First-principles data

## β-Y2Si2O7 (C2/m)
r2SCAN meta-GGA results
total magnetic moment per atom: 0.00 Bohr magnetons per atom

## Y2GeO5 (C2/c)
HSE06 hybrid DFT results
total magnetic moment per atom: 0.00 Bohr magnetons per atom

## Sc2BiO (P4/nmm)
r2SCAN+rVV10 results
total magnetic moment per atom: 0.00 Bohr magnetons per atom

## MgS (F-43m)
HSE06 hybrid DFT results
total magnetic moment per atom: 0.00 Bohr magnetons per atom

## Ge5SbTe7 (Cm)
r2SCAN+rVV10 results
total magnetic moment per atom: 0.00 Bohr magnetons per atom

## ZnCs2F4 (I4/mmm)
r2SCAN+rVV10 results
total magnetic moment per atom: 0.00 Bohr magnetons per atom

## PdZr2 (I4/mcm)
r2SCAN+rVV10 results
total magnetic moment per atom: 0.00 Bohr magnetons per atom

## Y4Pt3Si (Pm)
r2SCAN meta-GGA results
total magnetic moment per atom: 0.00 Bohr magnetons per atom

## SnZnCu2Te2Se2 (Fmm2)
r2SCAN+rVV10 results
total magnetic moment per atom: 0.00 Bohr magnetons per atom

## PtPd31La16B32C16 (I-42m)
r2SCAN meta-GGA results
total magnetic moment per atom: 0.00 Bohr magnetons per atom

## Na6Ge2Se7 (C2/c)
r2SCAN+rVV10 results
total magnetic moment per atom: 0.00 Bohr magnetons per atom

## LiVSi2O6 (C2/c)
r2SCAN+U results
total magnetic moment per atom: 0.00 Bohr magnetons per atom

## NiCa (Cmcm)
r2SCAN meta-GGA results
total magnetic moment per atom: 0.00 Bohr magnetons per atom

## LaSbOSe2 (P4/nmm)
rev-vdW-DF2 results
total magnetic moment per atom: 0.00 Bohr magnetons per atom

## BeCd15Mg8Se16S8 (P1)
HSEsol results
total magnetic moment per atom: 0.00 Bohr magnetons per atom

## Ni6Fe5Si (Pmmm)
r2SCAN meta-GGA results
total magnetic moment per atom: 1.44 Bohr magnetons per atom

## Ti4GeN3 (P63/mmc)
r2SCAN+rVV10 results
total magnetic moment per atom: 0.00 Bohr magnetons per atom

## Sr4BaO5 (C2/m)
r2SCAN+rVV10 results
total magnetic moment per atom: 0.00 Bohr magnetons per atom

## wurtzite LiBr
r2SCAN+rVV10 results
total magnetic moment per atom: 0.00 Bohr magnetons per atom

## V2O3(SO4)2 (C2/c)
r2SCAN meta-GGA results
total magnetic moment per atom: 0.00 Bohr magnetons per atom

## InAgTe2 (I-42d)
HSE06+D3 results
total magnetic moment per atom: 0.00 Bohr magnetons per atom

## Sc6SbS4 (Cmcm)
r2SCAN meta-GGA results
total magnetic moment per atom: 0.00 Bohr magnetons per atom

## α′-Ga2S3 (Cc)
r2SCANh results
total magnetic moment per atom: 0.00 Bohr magnetons per atom

## Ga3MoN20O56 (P1)
r2SCAN+rVV10 results
remark: the magnetic order is undecided
total magnetic moment per atom: 0.01 Bohr magnetons per atom

## SbAs3Te6 (P21/m)
r2SCAN+rVV10 results
total magnetic moment per atom: 0.00 Bohr magnetons per atom

## CuGePSe (R3m)
r2SCAN+rVV10 results
total magnetic moment per atom: 0.00 Bohr magnetons per atom

## Cs16SF15 (Fm-3m)
r2SCAN meta-GGA results
remark: the magnetic order is undecided
total magnetic moment per atom: 0.03 Bohr magnetons per atom

## RuZnLaSrO6 (P21)
r2SCAN meta-GGA results
total magnetic moment per atom: 0.00 Bohr magnetons per atom

## Ga8Sn (I4/mmm)
r2SCAN meta-GGA results
total magnetic moment per atom: 0.00 Bohr magnetons per atom

## θ-Al13Fe4
r2SCAN meta-GGA results
remark: the magnetic order is undecided
total magnetic moment per atom: 0.00 Bohr magnetons per atom

## PuPt2 (Fd-3m)
r2SCAN meta-GGA results
remark: the magnetic order is undecided
total magnetic moment per atom: 1.74 Bohr magnetons per atom

## SrVO3 (P4/mbm)
r2SCAN+U results
total magnetic moment per atom: 0.00 Bohr magnetons per atom